First-principles data

PBE run on Fe3Co2Ni (Cmmm), -0.75% biaxial strain in the (010) plane finished: longest distance from Co to its first shell of neighbours = 2.982 Å, strain normal to the (010) plane = 0.680 %
PBE+D3(BJ) run on ordered GaSe0.25S0.75 (P3m1), +1% biaxial strain in the (0001) plane (remark: without LO-TO splitting) finished: highest zone-center phonon = 343 cm⁻¹
PET-OMat-S (machine-learned potential) run on TiNbAl6 (P4/mmm) (remark: without LO-TO splitting) finished: highest zone-center phonon = 350 cm⁻¹
r²SCAN+D3(BJ) run on AlB3N4 (Imm2) finished: volume = 10.1 Å³ per atom